InGaZnO4 with an amorphous structure, O atom (bonded to 2 In and 1 Zn; 2.97 Å from the defect) at an O vacancy holding two H (charge 0; as two H on metals; the missing O was bonded to 3 In and 1 Zn; nearest metals In at 2.1 Å, In at 2.3 Å, Zn at 2.3 Å, In at 2.4 Å and Zn at 2.9 Å); DFT (r2SCAN) (remark: not checked against measurements; a learned potential made the glass; includes a lasting rearrangement of the glass; with the core hole its sign may differ); initial-state O 1s core-level binding energy shift relative to the O average in the defect-free film -0.26 eV; O 1s binding energy shift in the initial-state approximation, relative to the same atom without the defect 0.36 eV